Computed values

Crystal; Case; Theory; Remark; Length of the hop over the barrier [Å]; Largest net move of an atom of the glass in the hop over the barrier [Å]; Barrier of that single hop from its shallower side (at coarser settings) [eV]; Barrier of that single hop from its deeper side (at coarser settings) [eV]
amorphous phase of SiO2; one Cl2 molecule, at one cell's bottleneck, in a ring of 8 Si and 8 O atoms, centred 2.08 Å from the nearest atom of the undisturbed glass, closest contact Cl to O 2.78 Å; r²SCAN+rVV10; a learned potential made the glass; 3.4; 0.7; 0.10; 1.18